{"compound": "F interstitial at the Σ5 (310)/[001] symmetric tilt GB in NiSi₂ (fluorite structure)", "system": "one solute atom per 0.92 nm²", "method": "RPBE", "remark": "not checked against measurements; the fracture surfaces are metastable; the cut leaves faces that lie above the crystal's plain ones", "change in ideal work of separation per segregant atom, Rice-Wang thermodynamic model, segregant at its most favourable site on either fracture surface (negative if embrittling) [eV]": -1.74}